## CuAg2Mo2 [I4mm], at 8 GPa
r2SCAN+SOC results
volume: 14.6 Å³/atom

## ordered HgSe0.75S0.25 [P-43m]
LDA results
volume: 26.7 Å³/atom